Li5InCl8 (Cmmm)
functional: r²SCAN
density: 2.58 g/cm3
ΔE vs. competing phases: 0 meV per atom
cohesive energy Ec: 3.35 eV atom⁻¹

Fe3Ni2 (P4/mmm)
functional: r²SCAN
density: 8.36 g/cm3
ΔE vs. competing phases: 18 meV per atom
cohesive energy Ec: 4.73 eV atom⁻¹
DOS(EF): 0.67 per eV per atom

ZrAsTe (Immm)
functional: r²SCAN
density: 6.74 g/cm3
ΔE vs. competing phases: -4 meV per atom
cohesive energy Ec: 4.63 eV atom⁻¹
DOS(EF): 0.12 per eV per atom

Zr2Nb (P4/nmm)
functional: r²SCAN
density: 7.08 g/cm3
ΔE vs. competing phases: 65 meV per atom
cohesive energy Ec: 5.87 eV atom⁻¹
DOS(EF): 1.40 per eV per atom

Li3Au2In3 (R3m)
functional: r2SCAN+rVV10
density: 8.90 g/cm3
ΔE vs. competing phases: 7 meV per atom
cohesive energy Ec: 2.99 eV atom⁻¹
DOS(EF): 0.22 per eV per atom

rock-salt TiC (Fm-3m)
functional: r²SCAN
density: 4.91 g/cm3
ΔE vs. competing phases: -47 meV per atom
cohesive energy Ec: 7.12 eV atom⁻¹
DOS(EF): 0.12 per eV per atom
measured: density 4.9 g/cm³ (fibre), cohesive energy 7.1 eV per atom (cubic, atomization energy from thermochemical data at 298 K)

Ni9SiSb2 (P4/mmm)
functional: r²SCAN
density: 9.34 g/cm3
ΔE vs. competing phases: 40 meV per atom
cohesive energy Ec: 4.49 eV atom⁻¹
DOS(EF): 0.64 per eV per atom

Mo3Mn3B4 (Amm2)
functional: r²SCAN
density: 8.02 g/cm3
ΔE vs. competing phases: 25 meV per atom
cohesive energy Ec: 5.58 eV atom⁻¹
DOS(EF): 0.31 per eV per atom

KLiF2 (C2/c)
functional: r²SCAN
density: 2.47 g/cm3
ΔE vs. competing phases: 29 meV per atom
cohesive energy Ec: 4.07 eV atom⁻¹

Zr3TaSi2 (Fmm2)
functional: r²SCAN
density: 7.70 g/cm3
ΔE vs. competing phases: 44 meV per atom
cohesive energy Ec: 6.49 eV atom⁻¹
DOS(EF): 0.41 per eV per atom

Er6MnTe2 (P-62m)
functional: r²SCAN
density: 9.17 g/cm3
ΔE vs. competing phases: -7 meV per atom
DOS(EF): 0.53 per eV per atom

Ba3(BO3)P (P63/mmc)
functional: r²SCAN
density: 4.65 g/cm3
ΔE vs. competing phases: -34 meV per atom
cohesive energy Ec: 5.53 eV atom⁻¹

CHCl3 (Pnma)
functional: r2SCAN+rVV10
density: 2.05 g/cm3
ΔE vs. competing phases: 60 meV per atom
cohesive energy Ec: 3.15 eV atom⁻¹

Na2UO4 (Pccn)
functional: r²SCAN
density: 5.55 g/cm3
ΔE vs. competing phases: 37 meV per atom
cohesive energy Ec: 5.49 eV atom⁻¹
measured: Na2UO4 (phase not stated): density 5.51 g/cm³

CaMg2As2 (P-3m1)
functional: r²SCAN
density: 3.40 g/cm3
ΔE vs. competing phases: -107 meV per atom
cohesive energy Ec: 3.39 eV atom⁻¹
measured: density 3.4 g/cm³ (Al2CaSi2 type, X-ray density)

CaCu5-type LaNi5
functional: r²SCAN
density: 8.56 g/cm3
ΔE vs. competing phases: -33 meV per atom
cohesive energy Ec: 4.77 eV atom⁻¹
DOS(EF): 0.70 per eV per atom
measured: density 8.3 g/cm³ (CaCu5 type, X-ray density from lattice constants)

Mn4Co5Ga (R-3m)
functional: r²SCAN
density: 8.30 g/cm3
cohesive energy Ec: 4.10 eV atom⁻¹
DOS(EF): 0.70 per eV per atom

Sr6Ni (Pnma)
functional: r²SCAN
density: 2.86 g/cm3
cohesive energy Ec: 2.20 eV atom⁻¹
DOS(EF): 0.67 per eV per atom

MnPd2As (Fm-3m)
functional: r²SCAN
density: 9.30 g/cm3
ΔE vs. competing phases: 105 meV per atom
cohesive energy Ec: 3.93 eV atom⁻¹
DOS(EF): 0.39 per eV per atom

spinel CdCr2S4 (Fd-3m)
functional: r²SCAN
density: 4.21 g/cm3
ΔE vs. competing phases: -38 meV per atom
cohesive energy Ec: 3.85 eV atom⁻¹
measured: density 4.23 g/cm³ (spinel, experimental density)

CaY6S8 (Fm-3m)
functional: r²SCAN
density: 4.09 g/cm3
ΔE vs. competing phases: 11 meV per atom
cohesive energy Ec: 5.72 eV atom⁻¹
DOS(EF): 0.27 per eV per atom

Nb3AlC2 (P63/mmc)
functional: r²SCAN
density: 6.79 g/cm3
ΔE vs. competing phases: 0 meV per atom
cohesive energy Ec: 6.99 eV atom⁻¹
DOS(EF): 0.24 per eV per atom

SrAuZn2Ge (I4mm)
functional: r²SCAN
density: 7.91 g/cm3
ΔE vs. competing phases: -19 meV per atom
cohesive energy Ec: 2.94 eV atom⁻¹
DOS(EF): 0.29 per eV per atom

cubic ZnZrF6
functional: r²SCAN
density: 3.44 g/cm3
ΔE vs. competing phases: 19 meV per atom
cohesive energy Ec: 5.04 eV atom⁻¹